formula & method & result \\
\hline
single Ru adatom on the Ni(100) surface & RPBE & distance to the nearest Ni atom (at its lowest site) 2.39 Å; height above the clean surface's outermost atom (at its lowest site) 1.61 Å; Bader charge (at its lowest site) -0.03 e; magnitude of its Hirshfeld spin moment (at its lowest site) 2.15 μB \\
single Ir adatom on clean NiAl(110) & r²SCAN+rVV10 & distance to the nearest Ni atom (at the easiest hop's saddle) 2.26 Å; height above the clean surface's outermost atom (at the easiest hop's saddle) 1.56 Å; Bader charge (at the easiest hop's saddle) -1.24 e; magnitude of its Hirshfeld spin moment (at the easiest hop's saddle) 0.82 μB \\